Task: estimate the hybrid DFT (HSE06) result for NaLaTiO4 (P4/nmm).
Answer: theoretical E$_{gap}$ 4.25 eV

Task: estimate the DFT (LDA) result for the (100) face of Ag$_2$CuInS$_4$ (I$\bar{4}$) (8.4-Å-thick slab).
Answer: theoretical E$_{gap}$ 0.00 eV

Q: What does vdW-DF give for the (110) surface of antifluorite Li2S (Fm-3m) (12.0 Å film)?
A: The theoretical E$_{gap}$ is 3.78 eV.

Task: estimate the hybrid DFT (HSE06) result for a (10-10) film of Fe3Sn (about 9 Å thick, with Pb for the outermost Sn).
Answer: theoretical E$_{gap}$ 0.00 eV

Task: estimate the hybrid DFT (HSE06) result for the (110) face of Fe$_5$Co$_2$Pt$_2$Ni (P4mm) (3.8-Å-thick slab).
Answer: theoretical E$_{gap}$ 0.00 eV

Q: What does HSE12 give for the (110) face of CrTiZrN$_3$ (I4mm) (4.3-Å-thick slab)?
A: The theoretical E$_{gap}$ is 0.00 eV.

Q: What does hybrid DFT (HSE06) give for the (101) face of Hf$_5$Fe$_4$Al (P4/mmm) (12.2-Å-thick slab)?
A: The theoretical E$_{gap}$ is 0.00 eV.

Q: What does hybrid DFT (HSE06) give for the (110) face of NH$_4$At (P$\bar{4}$3m) (6.2-Å-thick slab)?
A: The theoretical E$_{gap}$ is 3.34 eV.

Q: What does DFT (LDA) give for the (100) face of FeRhPd (P4/nmm) (4.0-Å-thick slab)?
A: The theoretical E$_{gap}$ is 0.00 eV.

Q: What does DFT-PBEsol give for the (100) surface of CdZn4Se4Te (I-4m2) (6.2 Å film)?
A: The theoretical E$_{gap}$ is 1.40 eV.

Q: What does hybrid DFT (HSE06) give for HfWO$_5$ (P1)?
A: The theoretical E$_{gap}$ is 2.12 eV.

Q: What does DFT (LDA) give for Cd$_3$S$_2$Se (Fdd2)?
A: The theoretical E$_{gap}$ is 0.57 eV.

Task: estimate the hybrid DFT (HSE06) result for Sr$_4$Sn$_2$SbP$_3$ (Cm).
Answer: theoretical E$_{gap}$ 0.73 eV

Task: estimate the HISS result for the (100) face of Sc$_3$Mo$_4$ (I4/mmm) (4.8-Å-thick slab).
Answer: theoretical E$_{gap}$ 0.00 eV

Task: estimate the HSE12s result for the (001) face of silver orthosilicate (P4$_2$/n) (9.3-Å-thick slab).
Answer: theoretical E$_{gap}$ 1.54 eV

Q: What does hybrid DFT (HSE06) give for a (010)-oriented film of WIrCo$_2$ (~9 Å thick ({10-10} of the parent hexagonal lattice), outermost Ir replaced by Ru)?
A: The theoretical E$_{gap}$ is 0.00 eV.

Task: estimate the PBEsol+DMFT result for the (010) face of Pt$_3$Ni$_4$ (Immm) (5.4-Å-thick slab).
Answer: theoretical E$_{gap}$ 0.00 eV

Q: What does hybrid DFT (HSE06) give for the (010) face of Ni$_3$AgSn$_2$Sb (Cm) (10.3-Å-thick slab)?
A: The theoretical E$_{gap}$ is 0.00 eV.

Task: estimate the DFT-PBEsol result for the (11$\bar{2}$0) face of ordered In$_{0.5}$Al$_{0.5}$Se (R3m) (5.6-Å-thick slab).
Answer: theoretical E$_{gap}$ 0.91 eV

Q: What does r²SCAN+SOC give for the (0001) face of MgGa$_2$ (P6$_3$/mmc) (10.2-Å-thick slab)?
A: The theoretical E$_{gap}$ is 0.00 eV.

Task: estimate the hybrid DFT (HSE06) result for Ta$_4$Nb$_5$ (P$\bar{3}$m1).
Answer: theoretical E$_{gap}$ 0.00 eV

Q: What does mBEEF give for the (110) face of ZrTiMoPd (F$\bar{4}$3m) (6.8-Å-thick slab)?
A: The theoretical E$_{gap}$ is 0.00 eV.

Task: estimate the DFT-PBEsol result for the (110) surface of ZnGaBi (F-43m) (18.6 Å film).
Answer: theoretical E$_{gap}$ 0.00 eV

Q: What does DFT (r2SCAN) give for AsP$_3$ (Pm) (remark: doubtful: the cells may differ in a second way, such as a distortion that only some of them made, so their differences needn't come from the stated change)?
A: The theoretical E$_{gap}$ is 0.00 eV.